Computed values

When Ni₄AuCuSn₂ intermetallic (R3̄m) (+4.5% isotropic strain within the (0001) plane) is calculated with GGA-PBEsol, the out-of-plane strain normal to (0001) is -2.802 %. When Mg6S3Te2Se (P31m) (+0.5% biaxial strain in the (0001) plane) is calculated with GGA-PBE, the out-of-plane strain normal to (0001) is -0.452 %. We ran r²SCAN+D3(BJ) on HfTi₄S₃Se₇ (P3m1) (+1.2% isotropic strain within the (0001) plane) and found that its out-of-plane strain normal to (0001) is -0.696 %. When SnSi₅C₆ (P3m1) (-1.6% isotropic strain within the (0001) plane) is calculated with GGA-PBE, the out-of-plane strain normal to (0001) is 0.364 %.